Within r2SCAN, Rh(Ti) in titanium diboride in P6/mmm (remark: not checked against measurements; may not be converged with the cell's size) is found to have a heat of solution of rhodium (references: bulk Rh and bulk Ti) of 4.67 eV.
a shorted FeCAP made of (001)-oriented Pca21 HfO2 and (111)-oriented, nitrogen-terminated NbN electrodes (8 cation planes thick, rock-salt NbN strained to fit the film, abrupt single-domain model, polarization counted from cubic fluorite) was studied in TASK on r²SCAN+rVV10 geometries (remark: the same calculation in r2SCAN+rVV10 missed its lab check; an electrode reconstructed; includes any change in the interface's bonding), where its electron barrier change ΔΦn upon polarization switching (away from the electrode minus toward it) equals -1.59 eV.
the gas-phase dissociation W(CO)5(PMe3) → W(CO)4(PMe3) + CO was studied in r²SCAN-D4//ωB97X-D3(BJ) (remark: not checked against measurements), where its dissociation energy at 0 K equals 2.14 eV.
Within RPBE, N hopping between interstitial positions in B1 tantalum monocarbide (path: the lowest for long-range travel) (remark: not checked against measurements) is found to have a migration energy ΔEm of 1.03 eV, a migration volume (positive if pressure raises the barrier) of -1.1 Å3, a slope of migration energy vs. tensile biaxial strain in the (001) plane of 36 meV/% and a strain sensitivity of the diffusion (migration) barrier, ∂Em/∂ε, uniaxial stress along [100], tension positive of 15 meV/%.
Within CCSD(T)//ωB97X-D3(BJ), the gas-phase dissociative ionization e⁻ + InMe(Me-amd) → InMe⁺ + Me-amd + 2 e⁻ (Me-amd: N,N'-dimethylacetamidinato) (remark: not checked against measurements) is found to have a 0 K thermochemical threshold energy of 9.40 eV.
Within RPBE on r²SCAN geometries, Zn on Cu's site in amorphous Cu50Zr50 (mean over sites) (remark: not checked against measurements; a learned potential made the glass; some hops end in hardly any well; only 1 site gave a value; sites were chosen for an easy hop of the host's atom) is found to have a vacancy-mediated migration barrier into an adjacent Cu vacancy of 0.28 eV.
Within HSE06, Cl on O's site in amorphous In-Ga-Zn oxide (In:Ga:Zn = 4:2:3) (at an O site originally bonded to In at 2.05 Å, In at 2.10 Å, In at 2.11 Å, Fermi level at the conduction band minimum, against ½Cl2 and ½O2) (remark: a learned potential made the glass; not checked against measurements; one site in one model; includes a lasting rearrangement of the glass) is found to have an E_form, charge state +1 of 1.40 eV.
Within HSE06, a near-interface V_O–N complex for a-Al2O3 on ZnO(11-20) (0.5 Å into the amorphous Al2O3 from interface 1) (remark: one site in one model; a lower structure may be missing; the defect moves or rebonds away from this site; includes a wider rearrangement of the stack; not checked against measurements) is found to have a binding energy (BE) relative to gas-phase atomic N (EF − E_VBM = 0 in ZnO, positive means bound) of 3.13 eV.
Within PBEsol, the band of the O-H stretch of hydrogen-bonded OH bonded to two Hf (one mode per cell) at the reacting site before the step O-H* + O-MoO2Cl* → (O)2MoO2* + HCl (earlier: MoO2Cl2 binds at O-H and loses Cl as HCl) on hydroxyl-covered monoclinic HfO2(001) with 7.6 bridged OH groups per nm² (1.1 nm² cell) (remark: such values missed their lab check in r2SCAN+rVV10) is found to have a harm. freq. of 2602 cm-1.
The band of the P-Zn stretch of Zn bonded to C and P (mixed with the motion of the slab's own bonds; one mode per cell) at the reacting site after the step Zn(CH3)2(g) + H* → ZnCH3* + CH4(g) (at a surface P atom; with one H on each dimer) on H-covered In0.5Ga0.5P(001)-2×2 (1.3 nm² cell) was studied in PBEsol (remark: not checked against measurements; the product may have lower forms), where its absolute IR intensity A per cell (E-field perpendicular to the surface) equals 2.2 km/mol.
Within HSE06+rVV10 on r²SCAN+rVV10 geometries, one Nb atom on suspended single-layer 1H-MoTe2 with two vertically aligned Te vacancies, one per face (remark: not checked against measurements; leaving the opening costs more) is found to have an activation energy for penetration of the sheet from the site where it lands of 0.94 eV.
Within PW6B95-D3(BJ)//ωB97X-D3(BJ), the gas-phase protolysis Mo(CH2CHCH2)Cp(CO)2 + HBr → MoCpBr(CO)2 + CH3CHCH2 (remark: the same calculation in ωB97M-V missed its lab check on activation energies) is found to have an enthalpy of activation at 298 K (singlet pathway, from separated reactants) of 55.9 kJ mol⁻¹.
Within r2SCAN, a nearest-neighbor Zn(Ga)–F(N) pair in wurtzite gallium(III) nitride in P6_3mc (charge +1, atom: N with 3 Ga at 1.91 to 1.93 Å and 1 Zn at 1.95 Å, 1.9 Å from the defect) is found to have a N Bader charge q (ground state) of -1.59 e and a shift in the QTAIM atomic charge of N from its value in the defect-free crystal of 0.02 e.
Within HSE06, Zr on C's site in C in Fd-3m (charge +1, spin 1/2, about Cs symmetry, nucleus: Zr with 12 C at 1.90 to 2.65 Å, part of the defect, 1.9 Å from the atom with the most spin) (remark: the isotropic part is numerically unsure by about 3 MHz; the isotropic part lacks core polarization) is found to have a zirconium-91 principal hyperfine coupling (smallest in magnitude) of -34.7 MHz, a ⁹¹Zr hyperfine interaction tensor eigenvalue of second-largest magnitude of 46.6 MHz and a ⁹¹Zr hyperfine interaction tensor eigenvalue of greatest magnitude of 72.4 MHz.
Within rev-vdW-DF2, Pt_3 cluster on monolayer MoTe2 (lowest form found, unreacted with the surface) (remark: the same calculation in r2SCAN+rVV10 missed its lab check) is found to have an energy gain per atom on clustering of isolated adatoms (positive if clustering is favorable) of 0.29 eV, an energy to remove one atom from the cluster as an isolated adatom of 0.89 eV and an E/atom above the bulk metal of 2.10 eV.
A nearest-neighbor Mg(Si)–C(Si) pair in 4H-carborundum (on the hexagonal site of Si and the quasi-cubic site of Si, net spin 3 μB at charge +1 and 2 μB at charge 0) was studied in HISS (remark: the spin is unsure; such values missed their lab check), where its vertical emission energy for radiative electron capture at charge state +1 equals 2.73 eV, its vertical photoionization energy for electron emission from charge state 0 equals 3.57 eV, its vertical emission energy for recombination of a valence band hole with the defect in charge state 0 equals 0.11 eV and its vertical valence-band-to-defect transition energy, initial charge +1 equals 0.95 eV.